First-principles data

Hf2AlC MAX phase, neutral vacant Al site / r²SCAN / change in total supercell magnetisation on introducing a vacancy: 0.00 μB